rhenium dioxide trifluoride (space group P2_1/c, monoclinic), Re-site W (W_Re), 1 of 8 replaced; HSE06 hybrid DFT; computed occupied-unoccupied gap: 3.261 eV; net μ_spin per cell: 1 Bohr magnetons; max. atomic spin moment m_s: 0.716 Bohr magnetons
Bi3TeS2 (space group P-3m1, trigonal); HISS; computed occupied-unoccupied gap: 0.024 eV
Sn7Si5 (space group Pm), neutral Sn vacancy (site 7 of 7), 24-atom cell; DFT (PBEsol); computed occupied-unoccupied gap: 0.000 eV
fergusonite gadolinium niobate, Nb-site Re (Re_Nb), 1 of 4 replaced; HISS; computed occupied-unoccupied gap: 3.149 eV; net μ_spin per cell: 30 Bohr magnetons; max. atomic spin moment m_s: 6.949 Bohr magnetons
Sr2AlO3H (space group I4mm), neutral Sr vacancy (next to 4 H and 5 O), 35-atom cell; SCAN0; computed occupied-unoccupied gap: 0.000 eV; net μ_spin per cell: 1.996 Bohr magnetons; max. atomic spin moment m_s: 0.298 Bohr magnetons
gold gallium telluride (AuGaTe2) (space group P1, triclinic); rVV10; computed occupied-unoccupied gap: 0.068 eV
perovskite YVO3 (space group Pnma, orthorhombic), O-site Br (Br_O) (4-fold site), 1 of 24 replaced; HSE06 hybrid DFT; computed occupied-unoccupied gap: 0.442 eV; net μ_spin per cell: 17 Bohr magnetons; max. atomic spin moment m_s: 1.870 Bohr magnetons
yttrium palladium selenide (YPd3Se4) (space group Pm-3n, cubic), neutral Pd vacancy (V_Pd), supercell of 32 atoms; r²SCAN-L; computed occupied-unoccupied gap: 0.000 eV
indium(III) antimonide (space group P3m1, trigonal); DFT (PBEsol); computed occupied-unoccupied gap: 0.000 eV
Ga4Al4N7P (space group Pm), Si substituting for Al (site 1 of 4), 1 in 8; r2SCAN meta-GGA; computed occupied-unoccupied gap: 0.000 eV
stannite copper zinc tin sulfide, Zn-site Ge (Ge_Zn), 1 of 4 replaced; DFT (PBEsol); computed occupied-unoccupied gap: 0.000 eV
LaSbP2 (space group Cm); WC; computed occupied-unoccupied gap: 0.048 eV
zirconium titanium vanadium sulfide (Zr2TiVS8) (space group P-3m1, trigonal), S-site Se (Se_S) (site 1 of 4), 1 of 24 replaced; HSE06+D3(BJ); computed occupied-unoccupied gap: 0.000 eV; net μ_spin per cell: 3 Bohr magnetons; max. atomic spin moment m_s: 1.512 Bohr magnetons
cassiterite (stannic oxide), Sn-site Au (Au_Sn), 25% Au-doped; HSE06 hybrid DFT; computed occupied-unoccupied gap: 0.000 eV
Ga8N3P3Sb2 (space group Pm, monoclinic), neutral Li interstitial defect (Li_i), supercell of 32 atoms; HSE06 hybrid DFT; computed occupied-unoccupied gap: 0.000 eV
chalcopyrite ZnSnAs2 (space group I-42d), W substituting for Zn, 25% W; HSEsol; computed occupied-unoccupied gap: 0.174 eV